{"compound": "Ti3RhC", "space_group": "Imma", "method": "r²SCAN", "wavelength of the reflectance dip [nm]": 510, "reflectivity at the dip [%]": 44}
{"compound": "Sb2AsSe", "space_group": "Cm", "method": "r2SCAN+rVV10", "wavelength of the reflectance dip [nm]": 660, "reflectivity at the dip [%]": 59}